Computed values

1. amorphous Ga-Zn oxide (Ga:Zn = 1:1), Zn atom (bonded to 5 O; 2.46 Å from the defect) at interstitial H (charge -1; as a hydroxyl; nearest metals Zn at 2.2 Å, Ga at 2.5 Å, Zn at 2.5 Å, Zn at 2.7 Å and Ga at 3.0 Å): r2SCAN meta-GGA (remark: not checked against measurements; a learned potential made the glass; metals trap two of the electrons; without the cell's charged background, about 0.2 eV higher per unit of positive charge; with the core hole its sign may differ) initial-state Zn 1s binding-energy shift (relative to its element's mean in the defect-free film) -0.07 eV, initial-state Zn 1s binding-energy shift (relative to the same atom without the defect) 0.06 eV
2. amorphous In-Zn oxide (In:Zn = 1:5), Zn atom (bonded to 4 O; 2.35 Å from the defect) at an O vacancy holding two H (charge +2; as one H on metal and a hydroxyl; the missing O was bonded to 4 Zn; nearest metals Zn at 1.9 Å, Zn at 2.0 Å, Zn at 2.2 Å, Zn at 2.4 Å and Zn at 2.7 Å): r2SCAN meta-GGA (remark: not checked against measurements; a learned potential made the glass; without the cell's charged background, about 0.2 eV higher per unit of positive charge; with the core hole its sign may differ) initial-state Zn 1s binding-energy shift (relative to its element's mean in the defect-free film) 0.36 eV, initial-state Zn 1s binding-energy shift (relative to the same atom without the defect) 0.43 eV